Calculated properties

Formula	Space group	Case	Method	Remark	Result	lab value
ZnBeTe2	P-4m2	-	r²SCAN	-	net magnetic moment 0.00 μB/atom	-
Be8Mg8P32PbSn15	P1	-	r2SCANh	-	computed band gap 1.44 eV	-
F2IrLa4P2	R-3m	-	r²SCAN	-	density 6.58 g/cm³; energy above competing phases 49 meV/atom; cohesive energy 5.78 eV/atom; states at Fermi level 0.36 per eV per atom	-
CoO56P7Pb21V6	R3	-	r2SCAN+rVV10	-	formation energy -2.02 eV/atom	-
Ca2P3Pd7Zn	I-4m2	(001)-oriented surface	r²SCAN	-	adsorption energy of whole N2 in r2SCAN -0.29 eV	-
fcc indium metal	-	-	r2SCAN+rVV10	-	elongation of the equilibrium shape 1; flatness of the equilibrium shape 1; mean surface energy of the equilibrium shape 0.53 J/m²; formation energy of a 5 nm particle 0.104 eV per atom; sphericity of the equilibrium shape 0.98	In (I4/mmm): mean surface energy = 0.63 J/m² (generally measured just below the melting point)
Ge16Hf6ScTa	Cmm2	-	r²SCAN	-	net magnetic moment 0.00 μB/atom	-
MoO6W	P3	-	r2SCAN+U	-	bulk modulus 49 GPa	-
BiCs2GaGeSe3	P-1	-	PBEsol	-	density 5.06 g/cm³; energy above competing phases 134 meV/atom	-
ScTiW2	P4/nmm	-	r²SCAN	-	density 10.45 g/cm³; cohesive energy 6.13 eV/atom; states at Fermi level 0.569 per eV per atom	-
Be2Ga2Al4O11	C2/c	(111) surface	r²SCAN	-	surface energy 1.80 J/m2	-
EuO14P5	P21/c	-	r²SCAN	the magnetic order is undecided	net magnetic moment 0.30 μB/atom	-
Bi4Na5S9	I4/mmm	-	r2SCAN+rVV10	-	density 4.99 g/cm³; cohesive energy 3.27 eV/atom; states at Fermi level 0.38 per eV per atom	-
Ni3Tm6Zn2	I4/mmm	-	r²SCAN	-	formation energy -0.40 eV/atom	-
SnGe6Si	P-42m	-	HSE06	-	formation energy 0.05 eV/atom	-
Ge	P42/ncm	-	HSE06	-	computed band gap 0.96 eV	-